Computed values

Compound	Symmetry	Case	Method	Result
RbZnAuS2	Cmme, #67	-	DFT (r2SCAN)	mass density 5.42 g cm⁻³; energy above the convex hull of competing phases 15 meV per atom; cohesive energy 3.22 eV/atom
Ag2InAlSe4	I-4, #82	temperature: 600, bands: hse06, carriers: holes, doping: 19	strained cells' stresses (r2SCAN+rVV10)	P-wave modulus (AMSET input) 76 GPa
Cd3BeO4	I-42m	-	DFT (r2SCAN)	net magnetization 0.00 μB per atom
In2Te2Se	Cc, #9	-	derived from AMSET without the carriers' screening of phonons (r2SCAN's bands fitted to HSE06's, with spin-orbit coupling), and from the phonons' Boltzmann equation (r2SCAN+rVV10)	dimensionless figure of merit at 600 K, optimised over electron concentration, with the phonon thermal conductivity scaled from 300 K 0.259